{"compound": "SrAgBi", "space_group": "I41md", "system": "at a pressure of 1 GPa", "method": "DFT-PBEsol", "remark": "without LO-TO splitting", "ω_max(Γ) [cm^-1]": 161}
{"compound": "Ba2SrCaTe4", "space_group": "I4/mmm", "method": "MS-B86bl", "m_h* (harmonic average over directions) [mₑ]": 0.411, "energy relative to the composition-weighted average of BaSrTe2 and BaCaTe2 in their P4/mmm forms [meV per atom]": -0.400}
{"compound": "LaPtPdAu", "space_group": "Pmmm", "method": "DFT-PBEsol", "volume per atom [Å3/atom]": 19}
{"compound": "Al3PAs2", "space_group": "I-4m2", "system": "-2% biaxial strain in the (001) plane", "method": "DFT-r2SCAN", "ε_zz (z normal to the (001) plane) [%]": 1.888}